Calculated properties

1. otherwise saturated H/Si(111) surface, reaction Br* + H* → HBr(g) (recombinative desorption) at two neighbouring top atoms (Si-Br and Si-H), 1.15 nm² cell: r2SCAN+rVV10 (remark: its k-points omit Γ, so the gap may be too wide) highest occupied level of the slab (before the step, relative to vacuum) -5.20 eV, lowest unoccupied level of the slab (before the step, relative to vacuum) -3.94 eV, highest occupied level of the slab (after the step, with any gaseous product gone, relative to vacuum) -5.04 eV, lowest unoccupied level of the slab (after the step, with any gaseous product gone, relative to vacuum) -3.99 eV
2. (101) surface of α-cristobalite SiO2 with 4.9 Q³ silanols per nm², reaction O-ZrI3* + NH3 → O-ZrI2(NH2)* + HI (co-reactant's ligand exchange; following O-H* + ZrI4 → O-ZrI3* + HI; the grafted Zr is bonded to one O and one OH of the surface), 1.63 nm² cell: r2SCAN+rVV10 highest occupied level of the slab (after the step, with any gaseous product gone, relative to vacuum) -6.91 eV, lowest unoccupied level of the slab (after the step, with any gaseous product gone, relative to vacuum) -3.39 eV, change in the cell's outward dipole (after the step, with any gaseous product gone, from the surface before the step) 0.27 e Å